- Ag3ScSr2Sb4 (P-4m2, no. 115): r2SCAN+rVV10 ε2 at 3 eV excluding the intraband (Drude) term 13, ε2 at 5 eV excluding the intraband (Drude) term 6.1
- Pr4Ga2O9 (P21/c): r²SCAN electron band mass 0.51 m_e
- BaLa2TeO8 (P-1, no. 2): r²SCAN number of 5p electrons per barium atom in filled states 5.9, band center ε_5p − E_VBM of occupied Ba states -11.30 eV, number of 5d electrons per lanthanum atom in filled states 1.1, band center ε_5d − E_VBM of occupied La states -2.83 eV, number of 4f electrons per lanthanum atom in filled states 0.2, band center ε_4f − E_VBM of occupied La states -1.93 eV
- AuAgF4 (Fddd, no. 70): r²SCAN computed spin-orbit-corrected direct band-gap energy 1.65 eV